At the HSE06 level, a La(Hf)-Nb(Hf) pair in m-HfO2 (charge +2, spin 1, about C1 symmetry, nucleus: O with 3 Hf at 2.13 to 2.29 Å and 1 O at 2.36 Å, with the most spin) shows an isotropic part of the ¹⁷O hyperfine tensor of -22.5 MHz, a ¹⁷O dipolar hyperfine coupling T (A∥ = a_iso + 2T) of -60.4 MHz, an electric quadrupole interaction constant eQV_zz/h of O-17 of -14.2 MHz, an asymmetry of the EFG tensor of 0.18, an atomic spin population (Voronoi partitioning) of 0.809 electrons and a PAW-sphere s spin population of the atom of 0.012 electrons.